{"formula": "SiOCH model surface of methylated a-SiO2 (2.8 Si-CH3/nm², 1.4 OH/nm²)", "case": "bis(acetylacetonato)dicarbonylruthenium adsorbed on a full inhibitor layer of bis(dimethylamino)dimethylsilane (bound by SiMe2(NMe2)2 + H* → SiC4H12N* + C2H7N; 0.7 per nm²), 1.45 nm² cell, gas at 10 Pa", "xc": "transition-state theory on HSE06-D3(BJ)//r2SCAN+rVV10", "remark": "not checked against measurements; one patch of a glass that a learned potential made; the slab may have a lower form; with estimated vibrations", "log10 of the equilibrium fractional coverage by the intact molecule, ignoring reactions (250 °C)": -7.0}